Calculated properties

According to PBEsol on r²SCAN+rVV10 geometries, a tetragonal P4mm BaTiO3(001) ferroelectric capacitor with Pt(001) electrodes under short-circuit boundary conditions (13 cation planes thick, ending in BaO, fcc Pt strained to fit the film, abrupt single-domain model) (remark: the same calculation in r2SCAN+rVV10 missed its lab check; includes any change in the interface's bonding) has a change in the electron barrier on polarization switching (pointing away from the electrode minus toward it) of -0.38 eV.
According to LDA on r²SCAN+rVV10 geometries, a ferroelectric Pca2_1 Hf0.5Zr0.5O2(111) film sandwiched between Ru(0001) electrodes under short-circuit conditions (6 cation planes thick, ordered alloy, at +2% biaxial strain, hcp Ru strained to fit the film, abrupt single-domain model, polarization counted from cubic fluorite) (remark: the same calculation in r2SCAN+rVV10 missed its lab check; includes any change in the interface's bonding) has a change in the electron barrier on polarization switching (pointing away from the electrode minus toward it) of -0.17 eV.
At the TASK on r²SCAN+rVV10 geometries level, a ferroelectric Pca2_1 Hf0.5Zr0.5O2(001) film sandwiched between W(110) electrodes under short-circuit conditions (8 cation planes thick, ordered alloy, bcc W strained to fit the film, abrupt single-domain model, polarization counted from cubic fluorite, with 1/2 O removed for each outermost cation at its top interface, at the bottom electrode) (remark: the same calculation in r2SCAN+rVV10 missed its lab check; includes any change in the interface's bonding) shows a change in the electron barrier on polarization switching (pointing away from the electrode minus toward it) of -0.45 eV.
According to PBEsol with a finer k-mesh on r²SCAN+rVV10 geometries, a tetragonal P4mm PbTiO3(001) ferroelectric capacitor with Pt(001) electrodes under short-circuit boundary conditions (single-domain PbO-terminated slab at -3% biaxial misfit strain, 17 cation layers thick, fcc Pt constrained to the slab's in-plane lattice, abrupt contacts) (remark: the same calculation in r2SCAN+rVV10 missed its lab check; a band edge may be pinned at the Fermi level; includes any change in the interface's bonding) has a change in the electron barrier on polarization switching (pointing away from the electrode minus toward it) of 0.76 eV.